r²SCAN gives cubic ZnS (F-43m) with Cl on 6.25% of the S sites (1.6×10²¹ cm⁻³) (periodic array of neutral dopants, at the undoped r2SCAN lattice, no spin-orbit coupling) (remark: not checked against measurements) a computed forbidden energy gap of the dopant-free host of 2.704 eV.
HSE06 on r²SCAN geometries gives sulfur-doped R3m InGaZnO4 with a dopant concentration of 1.4×10²¹ cm⁻³ (2.78% of the oxygen sites) (crystal with Ga and Zn in separate layers, periodic array of neutral dopants, site beside 1 Ga and 3 Zn, at the undoped r2SCAN lattice, site symmetry m, no spin-orbit coupling) (remark: not checked against measurements) a computed forbidden energy gap of the dopant-free host of 2.995 eV.
TASK on r²SCAN geometries predicts that Si3Ge in the P-4m2 structure with 3.12% substitution of Ge by Pb (3.8×10²⁰ cm⁻³) (ordered alloy, periodic array of neutral dopants, at the undoped r2SCAN lattice, no spin-orbit coupling) (remark: not checked against measurements) has a computed forbidden energy gap of the dopant-free host of 0.757 eV and a computed HOMO–LUMO gap of the doped supercell over the sampled k-points of 0.691 eV.
r²SCAN predicts that InAs (F-43m) with Hg on 3.12% of the In sites (5.6×10²⁰ cm⁻³) (periodic array of neutral dopants, at the undoped r2SCAN+rVV10 lattice, no spin-orbit coupling) (remark: not checked against measurements) has a computed forbidden energy gap of the dopant-free host of 0.128 eV.
LAK on r²SCAN+rVV10 geometries predicts that 2H-MoTe2:P (P63/mmc, [P] = 2.6×10²⁰ cm⁻³, 1% of Te sites) (bulk layered crystal, periodic array of neutral dopants, at the undoped r2SCAN+rVV10 lattice, no spin-orbit coupling) (remark: not checked against measurements) has a computed forbidden energy gap of the dopant-free host of 0.942 eV and a computed HOMO–LUMO gap of the doped supercell over the sampled k-points of 0.233 eV.
HSE06 on r²SCAN+rVV10 geometries predicts that 2H-WS2 (P63/mmc) containing 2.3×10²¹ cm⁻³ substitutional I_S defects (6.25% of S sites) (bulk layered crystal, periodic array of neutral dopants, at the undoped r2SCAN+rVV10 lattice, no spin-orbit coupling) (remark: not checked against measurements) has a computed forbidden energy gap of the dopant-free host of 1.576 eV.
HSE06 on r²SCAN geometries gives MgZnO2 (Pmc21) with H on 3.12% of the O sites (1.3×10²¹ cm⁻³) (ordered alloy, periodic array of neutral dopants, site beside 2 Mg and 2 Zn, at the undoped r2SCAN lattice, site symmetry m, no spin-orbit coupling) (remark: not checked against measurements) a computed forbidden energy gap of the dopant-free host of 3.844 eV.
LAK on r²SCAN geometries predicts that Se-substituted R3m InGaZnO4 (O-site fraction 1.56%, dopant density 7.7×10²⁰ cm⁻³) (crystal with Ga and Zn in separate layers, periodic array of neutral dopants, site beside 1 Ga and 3 Zn, at the undoped r2SCAN lattice, site symmetry 3m, no spin-orbit coupling) (remark: not checked against measurements) has a computed forbidden energy gap of the dopant-free host of 1.978 eV.
HSE06 on r²SCAN geometries predicts that Si3Ge in the P-4m2 structure with 2.08% substitution of Si by Mg (7.5×10²⁰ cm⁻³) (ordered alloy, periodic array of neutral dopants, site beside 2 Si and 2 Ge, at the undoped r2SCAN lattice, site symmetry mm2, no spin-orbit coupling) (remark: not checked against measurements) has a computed forbidden energy gap of the dopant-free host of 0.908 eV.
TASK on r²SCAN geometries gives InN in the P63mc structure containing 8.9×10²⁰ germanium impurities per cubic centimeter on 2.78% of the indium lattice positions (periodic array of neutral dopants, at the undoped r2SCAN lattice, no spin-orbit coupling) (remark: not checked against measurements) a computed forbidden energy gap of the dopant-free host of 0.585 eV.
HSE06 on r²SCAN+rVV10 geometries predicts that 2H-WS2 (P63/mmc) containing 2.3×10²¹ cm⁻³ substitutional Cl_S defects (6.25% of S sites) (bulk layered crystal, periodic array of neutral dopants, at the undoped r2SCAN+rVV10 lattice, site symmetry 3m, no spin-orbit coupling) (remark: not checked against measurements) has a computed forbidden energy gap of the dopant-free host of 1.576 eV.
LAK on r²SCAN geometries gives InAs (space group F-43m) doped with 2.8×10²⁰ cm⁻³ Sn occupying 1.56% of the As sublattice (periodic array of neutral dopants, at the undoped r2SCAN+rVV10 lattice, no spin-orbit coupling) (remark: not checked against measurements) a computed forbidden energy gap of the dopant-free host of 0.589 eV.